Simulation summary

ordered Cd₀.₅Zn₀.₅Sb (P2₁2₁2₁, #19) was studied in r2SCAN+rVV10, where its net magnetization equals 0.00 μB/atom.